KPdAu3C6N6 (P312) was studied in r2SCAN meta-GGA, where its average volume per atom equals 18.4 Å3/atom.

Within HSE06 hybrid DFT, cubic ZnO2 is found to have a calculated minimum direct band gap of 4.534 eV and a median photon energy of the optical transitions of 11.96 eV.

CrAl3 (I4/mmm) was studied in HSE06 hybrid DFT, where its density of states N(E) averaged over approximately E_F ± 0.4 eV equals 0.235 states/eV per atom and its largest single-site spin moment (m_max) equals 3.442 μB.

Within r2SCAN meta-GGA, Ta4SnC2Se (P-6m2) (uniaxial [1-100] strain of -1.5%) is found to have a mean transverse strain ε_trans of 0.382 %.

La2PdPtGe2N2 (P-4m2) was studied in PBEsol+DMFT, where its long-time d-shell moment in the paramagnet (maximum over sites) equals 0.026 μB, its maximum equal-time d-shell moment equals 0.748 μB and its quasiparticle mass renormalization equals 1.007.

Within r2SCAN meta-GGA, TiFe2Ge (Fm-3m) (constrained to the HfFe2Ge lattice) (remark: doubtful) is found to have a mean NN distance of 2.566 angstrom and a Ti-site bond length averaged over the 8 nearest neighbours of 2.566 angstrom.

Within r²SCAN+D3(BJ), Nb3TeI7 (P3m1) (remark: doubtful) is found to have a hole eff. mass (directional harmonic avg.) of 2.224 m₀.

ilmenite-type CaSnO3 ((0001) biaxial strain, ε = -1.5%) was studied in TASK (remark: doubtful), where its hole eff. mass (directional harmonic avg.) equals 2.467 m₀.

Y2SSe2 (R3m) was studied in SevenNet-l3i5+D3(BJ) (machine-learned potential), where its Hill-averaged shear modulus G_H equals 16.80 GPa, its Young's modulus (Voigt–Reuss–Hill average) equals 44.29 GPa, its C11 equals 91.84 GPa, its C12 equals 30.55 GPa, its C13 equals 23.82 GPa and its C33 equals 47.41 GPa.

InGaNSb (P3m1) (at 12 GPa) was studied in HSE06 hybrid DFT, where its calculated E_gap equals 0.00 eV.

LiLa2FeO6 (R-3) (-3% equibiaxial strain in (11-20), other strain components zero) was studied in MACE-MPA-0 (machine-learned potential) (remark: not the ground state), where its total energy per atom referenced to zero strain equals 18.81 meV per atom and its ⟨σ_∥⟩ (tension positive) equals -9.079 GPa.

Na2Li4UO6 (P-3m1) was studied in PBEsol+U+D3(BJ) (remark: doubtful), where its CBM effective mass equals 1.17 m₀.

Within GGA-PBEsol, Co2Ag3Al2 (C2/m) is found to have a formation enthalpy of -0.03 eV atom⁻¹.

Within SCAN, LuTaO4 (I4_1/amd) is found to have a calculated E_gap of 4.81 eV.

MnRhZn6 (Fm-3m) was studied in vdW-DF-C09, where its total magnetic moment per atom equals 0.32 μB/atom.

Within PET-OMat-S (machine-learned potential), SrZnBiH (P3m1) is found to have a formation enthalpy of -0.49 eV atom⁻¹.

Within TM, CsMgBiBr6 (P-31c) (remark: doubtful: it includes the strain energy of another functional's geometry) is found to have a formation enthalpy of -1.44 eV atom⁻¹.

Within r2SCAN meta-GGA, GaAl3P3Bi (R3m) is found to have a C13 of 37.96 GPa, a C33 of 147.9 GPa, a C44 of 39.20 GPa, a Voigt-Reuss-Hill Poisson ratio ν_VRH of 0.254, a speed of sound (longitudinal, polycrystalline) of 5.688 km/s and a transverse sound velocity v_t of the polycrystalline aggregate of 3.266 km/s.

Within GW (G₀W₀@r²SCAN), Cd5HgS3TeSe2 (Cm) ((001) biaxial strain, ε = -2.4%) is found to have a calculated E_gap of 1.03 eV.

Within r2SCAN meta-GGA, NbW2Mo4 (C2/m) is found to have a density of states N(E) averaged over approximately E_F ± 0.2 eV of 0.452 states/eV per atom.

ScAl2GaN4 (Cmmm) was studied in GGA-PBEsol, where its formation enthalpy equals -1.17 eV atom⁻¹.

Ti2I5Br (Amm2) was studied in HSE06+D3, where its maximum distance from Br to its first-shell neighbors equals 2.515 angstrom.

Within MS-B86bl, In6AlP5Sb2 (R3m) is found to have an average volume per atom of 27.9 Å3/atom.

Within BLYP, ScFeCr2O6 (R3) (remark: not the ground state) is found to have a largest single-site spin moment (m_max) of 3.707 μB.

MgNi2Te3 (P6_322) (+1.6% equibiaxial strain in (0001), other strain components zero) was studied in WC, where its density of states N(E) averaged over approximately E_F ± 0.4 eV equals 0.676 states/eV per atom.

Ba2PbAsBi (Cmc2_1) was studied in EV93 (remark: doubtful: the gap is so narrow that the bands may be inverted), where its hole eff. mass (directional harmonic avg.) equals 0.399 m₀.

Within r2SCAN meta-GGA, SrCaFePbO6 (F-43m) is found to have a reflectance (589 nm) of 21.01 %, an index of refraction at 589 nm of 2.434, an optical extinction coefficient at a wavelength of 589 nm of 0.731, an index of refraction at 193 nm of 1.882 and an optical extinction coefficient at a wavelength of 193 nm of 0.634.

Within GGA-PBEsol, Cd3S2Se (C2/c) is found to have a Cd-site bond length averaged over the 6 nearest neighbours of 2.743 angstrom.

Nb4O5 (P4_2/nmc) (-2.4% equibiaxial strain in (110), other strain components zero) was studied in PBEsol+DMFT, where its long-time d-shell moment in the paramagnet (maximum over sites) equals 0.074 μB, its maximum equal-time d-shell moment equals 1.573 μB and its quasiparticle mass renormalization equals 1.126.

Within GGA-PBEsol, V4FeSe4 (I4/m) (constrained to the V4FeS4 lattice) is found to have a calculated E_gap of 0.00 eV.

Within DSH, CdNb2O6 (C2/m) (-2.4% biaxial strain in the (001) plane) is found to have a strong-absorption onset (α = 10 μm⁻¹) of 6.620 eV, a reflectance (589 nm) of 11.34 %, an index of refraction at 589 nm of 2.015, an optical extinction coefficient at a wavelength of 589 nm of 0.000, an index of refraction at 193 nm of 2.754 and an optical extinction coefficient at a wavelength of 193 nm of 0.039.

Within HSE06 hybrid DFT, Nb2TaSiGe5 (C2) ((001) biaxial strain, ε = -1.2%) is found to have a calculated E_gap of 0.00 eV.